Calculated properties

## Ca$_{2}$PdAlO$_{6}$ (P2$_{1}$/c)
r2SCAN results
400–700 nm absorption cross section per volume of a sphere in water in the small-particle limit: 6.7 μm²/μm³
700–1350 nm absorption cross section per volume of a sphere in water in the small-particle limit: 4.0 μm²/μm³

## Rb$_{2}$NiTiS$_{4}$ (P-1)
r2SCAN+rVV10 results
volume per atom: 27.2 Å³ per atom

## Ta$_{2}$Pd (P4/nmm)
r2SCAN results
ρλ along the worst axis: 14.6 ×10⁻¹⁶ Ω m²

## Ni$_{2}$InS$_{3}$ (Pc)
r2SCAN results
average Bader charge of Ni: 0.65 e
average Bader charge of In: 1.28 e
average Bader charge of S: -0.86 e

## BaAcGaS$_{4}$ (P2$_{1}$/m)
HSE06 results
computed minimum direct band gap: 2.92 eV
computed electronic band gap E$_{g}$ with SOC included: 2.69 eV
computed min. direct gap (incl. SOC): 2.92 eV

## Ti$_{3}$RhIr$_{2}$Ga$_{3}$ (P-62m)
r2SCAN results
Bader volume averaged over Ti sites: 9.7 Å^3
Bader volume averaged over Rh sites: 18.8 Å^3
Bader volume averaged over Ir sites: 22.2 Å^3
Bader volume averaged over Ga sites: 13.9 Å^3

## ScIrAl$_{2}$ (Cmcm)
r2SCAN results
ε$_{2}$^inter(0.5 eV): 46
ε$_{2}$^inter(0.75 eV): 36
ε$_{2}$^inter(1 eV): 33
ε$_{2}$^inter(1.25 eV): 27
ε$_{2}$^inter(1.5 eV): 25
ε$_{2}$^inter(2 eV): 17

## Sc$_{2}$TiCo$_{5}$Si$_{2}$ (P4/mbm)
r2SCAN results
density of states at the Fermi level: 0.21 per eV per atom